| Compound | Symmetry | Functional | Result |
|---|---|---|---|
| VZnCd<sub>2</sub>Ga<sub>3</sub> | C2/m, monoclinic | PBEsol | density of states within about 0.4 eV of the Fermi level 0.365 states/eV per atom; shear modulus (Hill average) 52.09 GPa; Young's modulus (Hill average) 131.8 GPa; highest zone-centre vibration of the computed cell 256.5 cm⁻¹; Poisson's ratio (Hill average) 0.265; longitudinal speed of sound in a polycrystal 4.655 km/s |
| Sr<sub>2</sub>MgPd<sub>3</sub>Ge<sub>4</sub> | C222, orthorhombic | HSE06 | density of states within about 0.4 eV of the Fermi level 0.390 states/eV per atom |